Calculated properties

compound; symmetry; case; theory; remark; result
monoclinic ZrO₂; P2₁/c; silicon-for-zirconium substitution complexed with a niobium-for-zirconium substitution (SiZr–NbZr), charge -1, spin 1, about C1 symmetry, nucleus: O with 2 Zr at 2.04 to 2.12 Å and 1 Nb at 2.18 Å, 2.18 Å from the atom with the most spin; HSE06; -; "¹⁷O A-tensor eigenvalue of smallest magnitude 0.19 MHz; oxygen-17 hyperfine interaction tensor eigenvalue with the middle absolute value -1.62 MHz; oxygen-17 hyperfine interaction tensor eigenvalue farthest from zero 4.60 MHz; core contribution to the ¹⁷O Fermi contact term 0.83 MHz"
Ni; Fm-3m; free-standing 1.73 nm thick (100) film, 10 atomic layers, 300 K, current along [001]; r2SCAN on rescaled PBEsol geometries; "not checked against measurements; a lower magnetic state may have been missed"; "conductance per unit width in the ballistic limit 34.5 G₀/nm; area-normalized ballistic conductance 1.54 ×10¹⁵ S/m²; ratio of ballistic conductance per cross-sectional area to that of the bulk 0.915; relative conductivity σ/σ_bulk (constant-τ approximation, same τ for both) 0.874; majority-spin fraction of the ballistic conductance 33 %"
clean (100)-oriented platinum surface; -; recoil ejection of Pt from the surface, E_recoil = 7.418 eV, directed along the outward normal, on the topmost Pt (8 Pt–Pt bonds to the slab), A_cell = 1.23 nm², T = 0 K, single run; r2SCAN molecular dynamics; -; "Pt height change z(214.26 fs) − z(0) 3.53 Å; Pt height change z(286.26 fs) − z(0) 4.04 Å"
TaN; Fm-3m; -; r2SCAN; not checked against measurements; bulk Sharvin conductance per unit area in the [111] direction at 300 K 1.69 ×10¹⁵ S/m²
reaction Ir(C2H4)2(acac)(g) + 7 H2O(g) → Ir(s) + 9 CO(g) + 29/2 H2(g); -; acac: acetylacetonate; rev-vdW-DF2; this method missed its lab check, putting depositions too far uphill; "E_elec(products) − E_elec(reactants) 14.25 eV; thermodynamic driving force as ΔG of reaction at 200 °C, each gas at 1 bar 1.29 eV; thermodynamic driving force as ΔG of reaction at 300 °C, each gas at 1 bar -0.75 eV; thermodynamic driving force as ΔG of reaction at 400 °C, each gas at 1 bar -2.81 eV"
amorphous In-Ga-Zn-O (In:Ga:Zn = 1:4:1); -; "H atom (neighbours In at 1.75 Å (which has 5 O); nearest O at 2.40 and 2.48 Å) at interstitial H (charge -1; as H on metal; nearest metals In at 1.7 Å, Ga at 2.6 Å, In at 2.7 Å, Ga at 2.8 Å and Zn at 2.8 Å)"; r2SCAN; "such values missed their lab check, which had only other elements; a learned potential made the glass; usually not the lowest form at this charge"; "C_Q(²H) 0.058 MHz; EFG tensor asymmetry 0.10"
C2H4 adsorbed on bare TiN(111), ending in Ti; -; coverage 1.08 per nm², intact; r2SCAN+rVV10; "the slab's magnetism is unchecked; the slab's magnetism is probably much exaggerated; at best metastable, as a reacted form is lower in r2SCAN+rVV10"; "net QTAIM charge of the adsorbate -1.28 e; ΔWF on adsorption -0.47 eV; adsorbate spin magnetic moment from Hirshfeld partitioning (absolute value) 0.02 Bohr magnetons"
hydrogen-terminated germanium (111) surface with a single hydrogen atom on every outermost germanium atom; -; ordered monolayer of the alkene C8H8 (Ge-H* + R-CH=CH2 → Ge-CH2CH2R*, R = phenyl), areal density 3.61 nm⁻², 2-molecule supercell; optB88-vdW on rev-vdW-DF2 geometries; not checked against measurements; per-molecule reaction energy ΔE_r (from the uncoated surface and gaseous reactant, ΔE_r < 0 favorable) -1.68 eV